Calculated properties

* the reaction CCHCHC(O)CHC* + O* → CCHC(O)CHCC* + OH* on Mo(110): rev-vdW-DF2 TS C···H distance (bond cleavage) 1.61 Å, forming H-O bond distance at the TS 1.19 Å, abs(ν_imag) at the TS, rigid slab 1411 cm⁻¹, net Bader charge of the adsorbate at the transition state -3.53 e, zero-point vibrational energy correction to the forward reaction barrier -0.16 eV
* surface reaction IrI2_ads → IrI_ads + I_ads on single-crystal Ir(111): rev-vdW-DF2 (remark: this method missed its lab check) activation energy (E_a) relative to the adsorbed reactant state 0.30 eV
* (Ca, Hf)-codoped w-Al0.67Sc0.33N with Ca on 2.08% and Hf on 2.08% of cation sites, stress-free, one quasi-random Al30Sc16HfCaN48 cell: r2SCAN+rVV10 basal-plane static dielectric constant at fixed strain 9.61, static k value along c at fixed strain 13.37
* monolayer h-BN, etch step F2(g) → F (near the surface, with no covalent bond to it) + F (on 1 B) (F2 breaking its F-F bond), 1.35 nm² cell: r2SCAN+rVV10 (remark: not checked against measurements; a structure isn't fully relaxed) product energy minus the sum of the isolated reactant energies -0.39 eV
* Cu(111) (clean surface), reaction Ru(EtCp)2 → C14H17Ru* + H* (by C-H scission; Ru(EtCp)2 = bis(ethylcyclopentadienyl)ruthenium) at a full inhibitor layer of pyrrole (bound by pyrrole → C4H4N* + ½ H2; 4.0 per nm²), 1.48 nm² cell: optB88-vdW//r2SCAN+rVV10 (remark: not checked against measurements; a product has no bond to the surface, and might desorb) ΔE, separated reactants → adsorbed products -0.11 eV
* one palladium atom on free-standing monolayer 1H-MoTe2 with one molybdenum vacancy, at its deepest site: r2SCAN+rVV10 vertical distance from the sheet midplane 0.00 Å, QTAIM charge of Pd -0.21 e, Hirshfeld spin moment of Pd 0.06 μB, total magnetic moment 2 μB, shortest palladium–tellurium distance 2.66 Å
* the gas-phase silylation GeCl4 + SiH2Cl2 → GeCl3SiHCl2 + HCl: r2SCAN-D4//ωB97X-D3(BJ) (remark: not checked against measurements) enthalpy change from reactants to products at 298 K 43.5 kJ mol⁻¹
* α-SnO, lead-for-tin substitution (PbSn), in the growth that favours it most, with chemical potentials relative to the elements of 0 eV for Pb and 0 eV for Sn: r2SCAN+rVV10 with HSE06 band edges (remark: an unsure finite-size correction; not checked against measurements) defect formation energy at the valence band maximum (q = 0) 0.20 eV, E_form (E_F at midgap) 0.20 eV
* 2H-MoTe2 (#194), chlorine interstitial defect (Cl_i), in the growth that favours it most, with chemical potentials relative to the elements of -1.38 eV for Cl: r2SCAN+rVV10 with HSE06 band edges (remark: a lower state may be missing; not converged with the cell's size; not checked against measurements) defect formation energy at the valence band maximum (q = +1) 2.26 eV, defect formation energy at the valence band maximum (q = -1) 3.03 eV, E_form (E_F at midgap) 2.43 eV
* Sr adatom on substrate-free graphene with a V_2 (divacancy) defect, at the transition state for passing through: r2SCAN+rVV10 vertical distance from the sheet midplane 0.00 Å, QTAIM charge of Sr 1.41 e, Hirshfeld spin moment of Sr 0.18 μB, total magnetic moment 2 μB, shortest strontium–carbon distance 2.26 Å, energy penalty for distorting the sheet 5.01 eV
* SiOCH, modeled as methylated amorphous SiO2 with 2.8 Si-CH3 and 1.4 OH per nm², inhibitor layer of (tert-butyl)(dimethylamino)dimethylsilane (bound by SiMe2(tBu)(NMe2) + H* → SiC6H15* + C2H7N), 1.45 nm² cell: optB88-vdW//r2SCAN+rVV10 (remark: r2SCAN+rVV10 missed its lab check on layers' densities and losses; one more molecule would fit; one patch of a glass that a learned potential made; the slab may have a lower form) coverage at saturation, defined by site exhaustion or by further molecules gaining over 0.6 eV less than the first 0.7 molecules per nm²
* tetragonal MgF2, scandium-for-magnesium substitution (ScMg): G0W0 from r2SCAN + r2SCAN relaxation energies (remark: less sure for a partly filled d or f shell; the host's gap may be too narrow; not converged with the cell's size; not checked against measurements) (+/0) thermodynamic transition level above the valence band edge 9.46 eV
* gaseous HfOF2, name: difluorooxohafnium: ωB97M-V//ωB97X-D3(BJ) ΔE for cation relaxation from the neutral equilibrium structure -0.79 eV, energy change on structural relaxation of the anion after vertical electron attachment -0.05 eV
* substitutional defect Zr_W in an unsupported 2H-WSe2 sheet one monolayer thick: dielectric-dependent range-separated hybrid r2SCAN (remark: such values missed their lab check) (-/2-) thermodynamic transition level above the valence band edge 1.84 eV, (-/2-) thermodynamic transition level below the conduction band edge 0.74 eV, vacuum-aligned ε(-1/-2) -3.93 eV
* the aqueous equilibrium [Ge(C4H4O6)(OH)3(H2O)]⁻ ⇌ [Ge(C4H3O6)(OH)3]²⁻ + H2O + H⁺, ligand, in any protonation state: L-tartrate: r2SCAN-D4/SMD//B3LYP-D4 with 12 explicit outer waters (remark: the same calculation in ωB97M-V/SMD missed its lab check; the method's mean absolute error on like measurements is 2.6 log units) ionisation constant pKa at 25 °C 6.1
* one hafnium atom on an unsupported, defect-free monolayer of 1H-MoTe2, where it lands: r2SCAN+rVV10 QTAIM charge of Hf 0.89 e, Hirshfeld spin moment of Hf 1.96 μB, total magnetic moment 4 μB, shortest hafnium–tellurium distance 2.78 Å